* SiO2 on the polar faces of 4H-SiC, Si atom (bonded to 4 O at 1.56 to 1.81 Å; 3.0 Å from the defect's centre; 4.8 Å into the amorphous SiO2 from the interface at the C face (000-1) of 4H-SiC) at an O vacancy (charge +2; 2.5 Å into the amorphous SiO2 from the interface at the C face (000-1) of 4H-SiC) in a stack: PBEsol ΔSCF on HSE06 geometries (remark: atoms' shifts narrowly missed their lab check; one small model of the interface; atoms move off their sites; a final state kept from drawing electrons into an empty level; the frozen core made Si's shifts 12% too large in test molecules; includes this model's interface dipole; not converged with the cell's size) core-level Si 2p binding-energy shift (relative to the mean line inside the 4H-SiC without the defect) 4.38 eV, initial-state part of the Si 2p shift (relative to the mean line inside the 4H-SiC without the defect) 2.91 eV
* nitrogen-containing SiO2 on the (001) surface of silicon, Si atom (bonded to 1 O at 1.66 Å, 1 S at 2.12 Å and 2 Si at 2.34 to 2.35 Å; bonded to the added S; 1.2 Å into the Si from the interface) at a regular Si-Si bond with added S (charge 0; 0.9 Å into the Si from the interface) in a stack: HSE06 ΔSCF (remark: atoms' shifts narrowly missed their lab check; one small model of the interface; the frozen core made Si's shifts 12% too large in test molecules) core-level Si 2p binding-energy shift (relative to the mean line inside the Si without the defect) 1.49 eV